{"formula": "tetragonal Heusler Rh2CoSb", "case": "(100) surface plane, 5.9 Å thick film", "xc": "PBEsol", "density of electronic states g(E) within roughly 0.2 eV on either side of the Fermi level [states/eV per atom]": 1.210, "spin polarization ratio near the Fermi energy [%]": -39.43, "largest on-site spin moment [μ_B]": 1.601}
{"formula": "BaCaZn", "sg": "P4/nmm", "case": "Ag-for-Zn substitution, 1 of 8 replaced", "xc": "HSE06", "substitution energy [eV]": -0.09}
{"formula": "Ba2ZnO3", "sg": "C2/c", "case": "Fe substituting for Zn, 1 in 4", "xc": "HSE06", "substitution energy [eV]": -0.01}
{"formula": "ZrTi3Fe4", "sg": "P4/mmm", "case": "neutral vacant Ti site (site 3 of 3), 32-atom host supercell, chemical potentials taken from the elemental phases", "xc": "r2SCAN+rVV10", "E_f [eV]": 4.70}
{"formula": "ZnPS3", "sg": "P-1", "case": "two-dimensional crystal, 2 layers thick", "xc": "rVV10", "conduction band minimum below the vacuum level [eV]": 3.84}
{"formula": "YRhAu2", "sg": "I-4m2", "case": "neutral Xe interstitial defect, 32-atom host supercell, chemical potentials taken from the elemental phases", "xc": "SevenNet-0 (machine-learned potential)", "remark": "doubtful: a label or description may not fit the structure that was computed", "E_f [eV]": 7.90}
{"formula": "Sr2CdO3", "sg": "Imm2", "case": "neutral Sr on the Cd site, 30-atom host supercell, chemical potentials taken from the elemental phases", "xc": "PBEsol", "E_f [eV]": -3.51}
{"formula": "Sc4PAsBi2", "sg": "P2/m", "case": "neutral vacant Sc site (next to 2 As, 3 Bi and 1 P), 32-atom host supercell, chemical potentials taken from the elemental phases", "xc": "r²SCAN", "E_f [eV]": 3.57}
{"formula": "WAl12", "sg": "Im-3", "case": "Ti-for-Al substitution, 4.17% Ti doping", "xc": "r2SCAN-L", "density of electronic states g(E) within roughly 0.4 eV on either side of the Fermi level [states/eV per atom]": 0.394}
{"formula": "Y6In2C", "sg": "Fm-3m", "case": "N-for-C substitution, 1 of 4 replaced", "xc": "PBEsol", "substitution energy [eV]": -2.26}
{"formula": "BiSbSe2Te", "sg": "R3m", "case": "two-dimensional crystal, 2 layers thick", "xc": "r2SCAN+D4", "E_vac − E_VBM [eV]": 5.62}
{"formula": "CuGeNO", "sg": "Pmc21", "case": "(010) surface, 6.7 Å film", "xc": "HSE06", "calculated lowest direct band-gap energy E_dir [eV]": 2.664}
{"formula": "CaFeGe2O6", "sg": "C2/c", "xc": "PBEsol", "ΔE_f [eV per atom]": -1.89}
{"formula": "PdF4", "sg": "Fdd2", "case": "O-for-F substitution (1-fold site), 12.5% O doping", "xc": "PBE0-1/3", "calculated max. energy gap near E_F [eV]": 3.879, "calculated HOMO-LUMO gap [eV]": 3.879, "total spin moment m_s of the cell [μ_B]": 1, "largest on-site spin moment [μ_B]": 0.867}
{"formula": "In5S7", "sg": "C2/m", "case": "neutral In vacancy (site 3 of 3), 36-atom cell", "xc": "r2SCAN+SOC", "density of electronic states g(E) within roughly 0.4 eV on either side of the Fermi level [states/eV per atom]": 0.021}
{"formula": "MgPd2Cu", "case": "(110) thin film, approximately 11 Å thick", "xc": "PBEsol", "lattice parameter a [Å]": 4.295, "lattice parameter b [Å]": 6.074, "mean NN distance [Å]": 2.593, "thickness t measured between outermost atomic centres [Å]": 8.918}